* ZrNbFe2AsP in Pmn21: SCAN (remark: doubtful: it includes the strain energy of another functional's geometry) energy of mixing from ZrNbFe2P2 and ZrNbFe2As2 in the Pmn21 structure 6.796 meV/atom
* Zr2Nb2Fe4As3P in Pm: MS0 (remark: doubtful: it includes the strain energy of another functional's geometry) energy of mixing from ZrNbFe2P2 and ZrNbFe2As2 in the Pmn21 structure 4.732 meV/atom